{"compound": "Zr3PdPtNiAl3", "space_group": "P-6", "method": "DFT (LDA)", "remark": "doubtful: it includes the strain energy of another functional's geometry", "mixing enthalpy with respect to P-62m Zr3Pt2NiAl3 and P-62m Zr3Pd2NiAl3 [meV/atom]": -1.298}